Computed values

compound, space group, method, remark, depth of the conduction band minimum below the vacuum level in semilocal DFT [eV], semi-local DFT ionization potential (IP) [eV]
Pb3Zr2TiO12 (010), "P2/c, No. 13", r2SCAN+rVV10, about 0.3 eV more on a face of like energy, 5.01, 7.29